Calculated properties

[hybrid DFT (HSE06)] Ag8SF6 in R-3, No. 148: valence band complexity factor Nv*K* from HSE06 = 2.9, mh* in the lightest direction (HSE06) = 1.58 m_0, HSE06 hole effective mass along the heaviest direction = 1.69 m_0, minimum vertical separation between the two highest valence bands near the VBM (HSE06) = 0.32 eV, assured hole Fermi surface complexity factor (HSE06) = 2.9, assured hole DOS mass mdh calculated with the HSE06 hybrid functional = 3.39 m_0